First-principles data

B1 MgO, Nb_Mg, defect charge of +3
functional: r2SCAN
on-site force constant of Nb (in any direction): 32.9 eV/Å²

3C-SiC (F-43m, no. 216), Nb_C, defect charge +1, Nb relaxes away from the ideal site
functional: r2SCAN
on-site force constant of Nb (softest direction): 16.6 eV/Å²
on-site force constant of Nb (intermediate direction): 33.7 eV/Å²
on-site force constant of Nb (stiffest direction): 33.7 eV/Å²